Computed values

| compound | system | theory | result |
|---|---|---|---|
| third intermediate in the aqueous cleavage of the Si-N bond of Si(NH2)F2-N(SiH3)2 (a cluster model of silicon nitride) by HF | 3 further explicit waters, etchant at 1 mol/L, associative path; at this point: adduct | B3LYP-D4/C-PCM | distance between the central Si and the leaving N 1.976 angstrom; Si–O distance to the incoming group 1.728 angstrom; ∠(new bond, bond to LG) 93 ° |
| the second transition state in the aqueous cleavage of the Si-N bond of Si(OH)3-NHSiH3 (a cluster model of silicon nitride) by F⁻ | 3 further explicit waters, etchant at 1 mol/L, associative path; at this point: H transfer | B3LYP-D4/C-PCM | distance between the central Si and the leaving N 1.908 angstrom; imaginary-mode frequency ν$_{i}$ (magnitude) 1026 1/cm |
| second intermediate in the aqueous cleavage of the Si-N bond of Si(NH2)F2-NHSiH3 (a cluster model of silicon nitride) by acid hydrolysis with H3O⁺ | 3 further explicit waters, etchant at 1 mol/L, associative path; at this point: adduct | B3LYP-D4/C-PCM | distance between the central Si and the leaving N 1.733 angstrom; Si–O distance to the incoming group 1.673 angstrom; ∠(new bond, bond to LG) 124 ° |
| the third transition state in the aqueous cleavage of the Si-N bond of Si(OH)2F-NHSiH3 (a cluster model of silicon nitride) by H3PO4 | 3 further explicit waters, etchant at 1 mol/L, associative path; at this point: Si-N breaks | B3LYP-D4/C-PCM | distance between the central Si and the leaving N 2.446 angstrom; imaginary-mode frequency ν$_{i}$ (magnitude) 157 1/cm |
| the intermediate in the aqueous cleavage of the Si-N bond of Si(NH2)2F-N(SiH3)2 (a cluster model of silicon nitride) by OH⁻ | 3 further explicit waters, etchant at 1 mol/L, associative path; at this point: adduct | B3LYP-D4/C-PCM | distance between the central Si and the leaving N 1.782 angstrom; Si–O distance to the incoming group 1.784 angstrom; ∠(new bond, bond to LG) 94 ° |
| the fourth intermediate in the aqueous cleavage of the Si-N bond of Si(NH2)3-NHSi(NH2)3 (a cluster model of silicon nitride) by HF with H3O⁺ | 3 further explicit waters, etchant at 1 mol/L, its parts already together, associative path; at this point: adduct | B3LYP-D4/C-PCM | distance between the central Si and the leaving N 1.806 angstrom |
| transition state of the gas-phase reaction Si(CH3)3(NHSi(CH3)3) + cyclo[OSiH2OSiH2OSiH2OSiH2] → Si(CH3)3(NHSiH2OSiH2OSiH2OSiH2OSi(CH3)3) | singlet path; second reactant: a molecular model of a siloxane ring of four Si; surface modeled: silica | ωB97X-D3(BJ) | Si-N distance (breaking bond) 2.04 angstrom; MBO(Si–N) for the breaking bond 0.60; Si-O distance (breaking bond) 2.11 angstrom; MBO(Si–O) for the breaking bond 0.40; forming Si–O bond length 1.86 angstrom; Si–O Mayer bond order (forming bond) 0.61 |
| reactant complex of the gas-phase reaction Si(CH3)2(N(CH3)2)2 + Si(OH)(CH3)(OSiH3)2 → Si(CH3)(OSiH3)2(OSi(CH3)2(N(CH3)2)) + HN(CH3)2 | singlet; second reactant: a molecular model of a silanol beside a methyl; surface modeled: a low-k organosilicate | ωB97X-D3(BJ) | Si–N distance (bond broken in the reaction) 1.77 angstrom; Mayer bond order (MBO) of the Si–N bond cleaved during the reaction 0.92; H–O distance (bond broken in the reaction) 1.00 angstrom; Mayer bond order (MBO) of the H–O bond cleaved during the reaction 0.83; Si-O bond distance (bond that forms during the reaction) 3.56 angstrom; bond order (Mayer) of the Si–O bond formed on going from reactants to products 0.04 |
| the first intermediate in the aqueous cleavage of the Si-N bond of Si(NHSiH3)(OSiH3)(OH)-NHSiH3 (a cluster model of silicon oxynitride) by OH⁻ | 3 further explicit waters, etchant at 1 mol/L, associative path; at this point: adduct | B3LYP-D4/C-PCM | distance between the central Si and the leaving N 1.767 angstrom |
| the third intermediate in the aqueous cleavage of the Si-N bond of Si(NHSiH3)(NH2)2-NH2 (a cluster model of silicon nitride) by water | 3 further explicit waters, in pure water, associative path; at this point: adduct | B3LYP-D4/C-PCM | distance between the central Si and the leaving N 2.035 angstrom; Si–O distance to the incoming group 1.615 angstrom; ∠(new bond, bond to LG) 91 ° |
| fourth transition state in the aqueous cleavage of the Si-N bond of Si(NH2)2F-NHSiH3 (a cluster model of silicon nitride) by water (helped by HF) | 3 further explicit waters, etchant at 1 mol/L, associative path; at this point: Si-O forms | B3LYP-D4/C-PCM | distance between the central Si and the leaving N 1.718 angstrom; imaginary-mode frequency ν$_{i}$ (magnitude) 52 1/cm; forming Si–O bond distance 3.169 angstrom; angle θ between the incipient bond and the bond to the leaving group (LG) 175 ° |
| the transition state of the gas-phase reaction Si(CH3)3(NHSi(CH3)3) + cyclo[CH2SiH2CH2SiH2] → Si(CH3)3(CH2SiH2CH2SiH2NHSi(CH3)3) | singlet path; second reactant: a molecular model of a carbosilane ring of two Si; surface modeled: a low-k organosilicate | ωB97X-D3(BJ) | Si-N distance (breaking bond) 1.87 angstrom; MBO(Si–N) for the breaking bond 0.73; Si-C distance (breaking bond) 2.54 angstrom; MBO(Si–C) for the breaking bond 0.33; forming Si–C bond length 2.57 angstrom; Si–C Mayer bond order (forming bond) 0.39 |
| third intermediate in the aqueous cleavage of the Si-N bond of SiF3-N(SiH3)2 (a cluster model of silicon nitride) by NH2O⁻ | 3 further explicit waters, etchant at 1 mol/L, associative path; at this point: adduct | B3LYP-D4/C-PCM | distance between the central Si and the leaving N 1.754 angstrom; Si–O distance to the incoming group 1.664 angstrom; ∠(new bond, bond to LG) 123 ° |
| third transition state in the aqueous cleavage of the Si-N bond of Si(NHSiH3)2F-NHSiH3 (a cluster model of silicon nitride) by HF2⁻ with NH4⁺ | 3 further explicit waters, etchant at 1 mol/L, its parts already together, associative path; at this point: Si-N breaks | B3LYP-D4/C-PCM | distance between the central Si and the leaving N 2.662 angstrom; imaginary-mode frequency ν$_{i}$ (magnitude) 58 1/cm |
| second intermediate (IM2) in the aqueous-phase, H$_{3}$PO$_{4}$-promoted hydrolysis of the Si-N bond of silicon nitride modeled as the cluster Si(NHSiH$_{3}$)$_{2}$(OH)-NHSiH$_{3}$ | 3 further explicit waters, etchant at 1 mol/L, associative path; at this point: adduct | B3LYP-D4/C-PCM | distance between the central Si and the leaving N 1.857 angstrom |
| fifth intermediate in the aqueous cleavage of the Si-N bond of Si(NH2)3-NHSiH3 (a cluster model of silicon nitride) by water (helped by NH4⁺) | 3 further explicit waters, etchant at 1 mol/L, associative path; at this point: adduct | B3LYP-D4/C-PCM | distance between the central Si and the leaving N 2.030 angstrom; Si–O distance to the incoming group 1.617 angstrom; ∠(new bond, bond to LG) 90 ° |
| first TS along the Si-N cleavage path for attack of HCl on the silicon nitride model cluster Si(NHSiH$_{3}$)$_{3}$-NH$_{2}$ (solvent: water) | 3 further explicit waters, etchant at 1 mol/L, its parts already together, associative path; at this point: Si-Cl forms | B3LYP-D4/C-PCM | distance between the central Si and the leaving N 1.911 angstrom; imaginary-mode frequency ν$_{i}$ (magnitude) 78 1/cm; forming Si–Cl bond distance 2.788 angstrom; angle θ between the incipient bond and the bond to the leaving group (LG) 179 ° |
| second transition state for cleavage of the Si-N bond in the silicon nitride cluster model SiF$_{3}$-NHSiH$_{3}$ by aqueous OH⁻ | 3 further explicit waters, etchant at 1 mol/L, associative path; at this point: H transfer | B3LYP-D4/C-PCM | distance between the central Si and the leaving N 1.904 angstrom; imaginary-mode frequency ν$_{i}$ (magnitude) 848 1/cm |
| fourth transition state in the aqueous cleavage of the Si-N bond of Si(NH2)3-NHSi(CH3)3 (a cluster model of SiCN) by acid hydrolysis with H3O⁺ | 3 further explicit waters, etchant at 1 mol/L, associative path; at this point: H transfer | B3LYP-D4/C-PCM | distance between the central Si and the leaving N 1.818 angstrom; imaginary-mode frequency ν$_{i}$ (magnitude) 370 1/cm |
| gas-phase reactant complex for RuO$_{4}$ + Si(NH$_{2}$)(OSiH$_{3}$)$_{3}$ → RuO$_{3}$(OSi(OSiH$_{3}$)$_{3}$)(NH$_{2}$) | singlet; second reactant: a molecular model of an amino group on oxide; surface modeled: silicon oxynitride | ωB97X-D3(BJ) | Si–N distance (bond broken in the reaction) 1.71 angstrom; Mayer bond order (MBO) of the Si–N bond cleaved during the reaction 1.24; Ru-N bond distance (bond that forms during the reaction) 3.09 angstrom; bond order (Mayer) of the Ru–N bond formed on going from reactants to products 0.08; Si-O bond distance (bond that forms during the reaction) 3.25 angstrom; bond order (Mayer) of the Si–O bond formed on going from reactants to products 0.00 |
| first intermediate in the aqueous cleavage of the Si-N bond of Si(NH2)3-NHSiH3 (a cluster model of silicon nitride) by water (helped by acetic acid) | 3 further explicit waters, etchant at 1 mol/L, associative path; at this point: adduct | B3LYP-D4/C-PCM | distance between the central Si and the leaving N 1.753 angstrom; Si–O distance to the incoming group 1.864 angstrom; ∠(new bond, bond to LG) 89 ° |
| the first transition state in the aqueous cleavage of the Si-N bond of Si(NH2)2F-NHSiH3 (a cluster model of silicon nitride) by H2PO4⁻ | 3 further explicit waters, etchant at 1 mol/L, associative path; at this point: Si-O forms and H transfer | B3LYP-D4/C-PCM | distance between the central Si and the leaving N 1.710 angstrom; imaginary-mode frequency ν$_{i}$ (magnitude) 124 1/cm; forming Si–O bond distance 2.316 angstrom; angle θ between the incipient bond and the bond to the leaving group (LG) 80 ° |
| first transition state in the aqueous cleavage of the Si-N bond of Si(NHSiH3)(NH2)2-NH2 (a cluster model of silicon nitride) by HF with H3O⁺ | 3 further explicit waters, etchant at 1 mol/L, its parts already together, associative path; at this point: Si-O forms | B3LYP-D4/C-PCM | distance between the central Si and the leaving N 1.675 angstrom; imaginary-mode frequency ν$_{i}$ (magnitude) 64 1/cm; forming Si–O bond distance 2.666 angstrom; angle θ between the incipient bond and the bond to the leaving group (LG) 80 ° |
| second intermediate in the aqueous cleavage of the Si-N bond of Si(NHSiH3)F2-NHSiH3 (a cluster model of silicon nitride) by F⁻ | 3 further explicit waters, etchant at 1 mol/L, associative path; at this point: adduct | B3LYP-D4/C-PCM | distance between the central Si and the leaving N 1.965 angstrom; Si–O distance to the incoming group 1.677 angstrom; ∠(new bond, bond to LG) 86 ° |